Calculations on the reaction AlH(CH3)2* → AlH(CH3)* + CH3* on Al-terminated Al3Ti(110) precovered with 3.6 N(CH3)2 per nm² (1.4 nm² cell) with r2SCAN+rVV10//rev-vdW-DF2 (remark: the same calculation in rev-vdW-DF2 missed its lab check on clean surfaces' barriers; the saddle has no imaginary mode on a rigid slab; the layer rearranges into a higher form than its reference, and a lower one may exist; any barrier to entering the layer is left out; the top lies below the separated reactants or products) yield a saddle-point energy with respect to the gaseous reactant of -1.29 eV.
With binary-encounter-Bethe (BEB) theory on G0W0 levels//ωB97X-D3(BJ), we obtain for gaseous SnF2Br (name: bromodifluorotin) (remark: not checked against measurements) a total electron impact ionisation cross-section at 12 eV of 0.146 Å², a total electron impact ionisation cross-section at 15 eV of 1.12 Å², a total electron impact ionisation cross-section at 20 eV of 3.31 Å², a total electron impact ionisation cross-section at 30 eV of 6.35 Å², a total electron impact ionisation cross-section at 50 eV of 8.89 Å² and a total electron impact ionisation cross-section at 70 eV of 9.54 Å².
Calculations on the reactant complex of the gas-phase ligand exchange Ru(acac)2(CO)2 + AlCl3 → Ru(acac)Cl(CO)2 + Al(acac)Cl2 (singlet; acac: acetylacetonate) with ωB97X-D3(BJ) yield an entropy difference ΔS vs. free reactants (298 K, 1 bar) of -190.6 J/(mol K) and a net charge of the first reactant fragment from Hirshfeld population analysis of 0.36 e.
Calculations on the reaction AlH2(CH3)* → AlH(CH3)* + H* on Al/Cu-terminated η2-CuAl(001) (axes b < c < a) with rev-vdW-DF2 (remark: this method missed its lab check) yield an energy barrier for the surface reaction from the adsorbed initial state of 0.64 eV and a saddle-point energy with respect to the gaseous reactant of -1.58 eV.